Calculated properties

With HSE06, we obtain for Ba₂LaAcO₄Cl₂ (Amm2, orthorhombic) a computed energy band gap of 4.50 eV.